formula; system; method; ⟨ε_⊥⟩ [%]
tetragonal BaNi2As2; [001] axis strained uniaxially by -1%; DFT-PBE; 0.334